compound; case; method; remark; generalized coordinate change ΔQ, charge states -1/-2 [amu^½ Å]; peak atomic displacement for the -1/-2 charge-state pair [Å]
baddeleyite-type hafnium(IV) oxide; (F(O)–H(i)) defect complex, at the O site with 3 Hf neighbors (average distance 2.08 Å), spin moment 1 μB in the -1 charge state and 0 μB in the -2 charge state, with the -2 charge state in a metastable structure; r²SCAN; "one charge is never the lowest (negative U); one charge would lose its carrier to a band"; 2.05; 0.14